DFT results

At the r2SCAN+rVV10 level, the reaction MoOF4 → MoOF3* + F* at a full inhibitor layer of acetic acid (bound by AcOH → C2H3O2* + ½ H2; 5.6 per nm²), less one molecule per cell, on bare TiN(100) slab (supercell area of 1.78 nm²) shows a length of the reacting Mo–F bond in the transition-state structure of 2.73 angstrom and a length of the reacting F–Ti bond in the transition-state structure of 1.85 angstrom. At the r2SCAN+rVV10 level, the reaction MoOF4 → MoOF3* + F* at a full inhibitor layer of bis(dimethylamino)dimethylsilane (bound by SiMe2(NMe2)2 → SiC6H17N2* + ½ H2; 2.0 per nm²), less one molecule per cell, on pristine Mo(110) (supercell area of 1.54 nm²) shows a shorter of the two Mo-F distances involved in the reaction at the transition state of 2.16 angstrom, a longer reacting Mo-F distance at the transition state of 2.28 angstrom and a reacting Mo···Mo separation at the saddle point of 2.50 angstrom.